Simulation summary

We ran G₀W₀@r2SCAN on Heusler Co2TiSn (space group Fm-3m) (start: r²SCAN) and found that its Fermi-level renormalisation factor Z from single-shot GW on r²SCAN is 0.64, its Fermi-level band narrowing in r2SCAN-based single-shot GW is 14 % and its occupied bandwidth from G₀W₀ on top of r²SCAN is 7.05 eV.